[rev-vdW-DF2//r²SCAN+rVV10] clean Si(001)-2×1, reaction H2O(g) → OH* + H* (dissociative adsorption; OH goes to the Si atom and H to the Ge atom) at neighbouring atoms of two dimers in one row (bare Si and bare Ge), 2.36 nm² cell (remark: r2SCAN+rVV10 missed its lab check on barriers; the path was followed in a higher electronic state): transition-state energy relative to the separated reactants = -0.31 eV, activation energy of the reverse reaction = 1.32 eV
[one-shot HSE06 on r²SCAN+rVV10 orbitals and geometries] a free-standing (100) film of 6 cation layers cut from polar orthorhombic (Pca21) HfO2, polar axis c, 1×2 cell, bare, doped with 1 Si for Hf per 51 Å² cell, dopants in the outermost cation layer (remark: not checked against measurements; the doped film is only metastable; the k-mesh can miss a band edge): ionisation potential of the dopant-side surface = 8.35 eV, ionization energy (IE) on the side opposite the dopants = 8.39 eV, electron affinity χ on the dopant side = 2.85 eV, EA (far face) = 2.89 eV, computed energy band gap (counting any surface states) = 5.5 eV